Task: estimate the HSE06-D3(BJ) on r²SCAN+rVV10 geometries result for a bilayer of GaSe-type Ga2SSe (Se-Ga-Ga-S from the bottom) on GaSe in AbbA CaaC stacking (sites lettered from the bottom, anions in capitals, strained to a common lattice) (remark: not checked against measurements; sensitive to the layer spacing, which this method didn't relax).
Answer: ΔE_stack w.r.t. AbbA BccB -0.36 meV per unit cell